DFT results

According to DFT-HSE06, AuAlTiSe4 [I-4, tetragonal] (on the lattice of AgAlTiSe4) has a calculated band gap of 1.54 eV.

According to DFT-r2SCAN, MoWAl10 [P312] has an elastic constant C33 of 306.7 GPa, an elastic constant C44 of 117.3 GPa, a Poisson's ratio (Hill average) of 0.187, a longitudinal speed of sound in a polycrystal of 7.471 km/s, a transverse speed of sound in a polycrystal of 4.636 km/s and an elastic Debye temperature of 615.4 K.

According to DFT-r2SCAN, MgZn5Se2Te4 [P3m1, trigonal] (+1.2% biaxial strain in the (0001) plane) has a calculated band gap of 1.29 eV.

At the DFT (LDA) level, Ba2RuHgN [P4/mmm, tetragonal] shows an elastic constant C33 of 313.2 GPa, an elastic constant C44 of 26.89 GPa, a Poisson's ratio (Hill average) of 0.297, a longitudinal speed of sound in a polycrystal of 3.910 km/s, a transverse speed of sound in a polycrystal of 2.099 km/s and an elastic Debye temperature of 241.9 K.

According to PET-OMat-S (machine-learned potential), Cu5SnSi [P4/mmm, tetragonal] (-2% uniaxial strain along [110]) has an energy relative to the unstrained cell of 1.132 meV/atom and a uniaxial stress, positive in tension of -1.391 GPa.

According to DFT-r2SCAN, VMn2Si [P4/mmm] (remark: doubtful) has a net magnetic moment of 0.77 μB/atom.

At the SCAN+rVV10 level, LaSH [P-6m2, hexagonal] shows a hole mass (harmonic mean over directions) of 0.458 m_e.

In the lab, HfC (Fm-3m) shows a Poisson's ratio of 0.18 (298 K) and a Debye temperature of 553 K (from elastic constants, per gram-atom of alloy). According to AM05, B1 hafnium carbide has a Poisson's ratio (Hill average) of 0.194, a longitudinal speed of sound in a polycrystal of 6.316 km/s, a transverse speed of sound in a polycrystal of 3.891 km/s and an elastic Debye temperature of 555.1 K.

According to PET-OMat-S (machine-learned potential), RbTlZn2Sb2 [P-3m1, trigonal] has a formation energy of -0.20 eV/atom.

Experimentally, Cu2CdSiS4 (wurtz-stannite, Pmn21) at ambient pressure has a band gap of 2.45 eV (300 K, indirect). According to DFT-HSE06, Cu2CdSiS4 [Pmn21, orthorhombic] (at 2.5 GPa) has a calculated band gap of 2.49 eV.

Measurements on SiC (α (hexagonal), P63mc) find a band gap of 3.0 eV. According to HSEsol, SiC (silicon carbide) [P-4m2, tetragonal] has a calculated band gap of 0.00 eV.

According to DFT-r2SCAN, Ti2HfZrRh12 [I4/mmm, tetragonal] has a volume of 14.6 Å³/atom.

According to DFT (LDA), Ni4Al [I4/m, tetragonal] has a density of states within about 0.2 eV of the Fermi level of 1.359 states/eV per atom.

According to DFT-r2SCAN, NiAg8 [I4/mmm, tetragonal] (+2.25% shear strain between [001] and [100]) has a reflectance at 589 nm of 83.30 %, a refractive index at 589 nm of 0.920, an extinction coefficient at 589 nm of 4.283, a refractive index at 193 nm of 0.967 and an extinction coefficient at 193 nm of 1.415.

At the DFT-r2SCAN level, Nb2Mo2CN3 [P3m1, trigonal] (-1.2% uniaxial strain along [0001]) shows a mean transverse strain of 0.346 %.

At the rVV10 level, Li4H16Sb3PC4O12 [P1, triclinic] (remark: doubtful: the cell isn't fully relaxed) shows a volume of 11.3 Å³/atom.

According to DFT-r2SCAN, V2Cr3Ru [R-3m, rhombohedral] has a net magnetic moment of 0.27 μB/atom.

According to DFT-PBEsol, ordered Ga0.2Al0.8N [Imm2, orthorhombic] has a shear modulus (Hill average) of 116.5 GPa, a Young's modulus (Hill average) of 292.5 GPa, a Poisson's ratio (Hill average) of 0.255, a Vickers hardness (empirical estimate) of 17.59 GPa and a longitudinal speed of sound in a polycrystal of 9.584 km/s.

According to r²SCAN-L, PdPtSe4 [Pca21, orthorhombic] (remark: doubtful: it includes the strain energy of another functional's geometry) has a formation energy of -0.21 eV/atom.

At the GW (G₀W₀@HSE06) level, Na2La2AsCl5 [I4/mmm] shows a calculated smallest direct gap of 0.838 eV.

At the evGW0@r²SCAN level, CdIn2SiO6 [R3, rhombohedral] (+4.5% uniaxial strain along [0001], other dimensions held) shows a calculated band gap of 2.59 eV.

At the r²SCAN0 level, MnHfF6 [Fm-3m] (spins up-up-down-down) shows a largest spin moment on one atom of 4.685 μB and an energy relative to the parallel start of -0.792 meV per Mn atom.

According to PBEsol+SOC, Pb2MnWO6 [Fm-3m] has a net magnetic moment of 0.48 μB/atom.

At the PET-OMat-S (machine-learned potential) level, TaPt4Ni4 [I4/mmm] shows a bulk modulus of 226 GPa.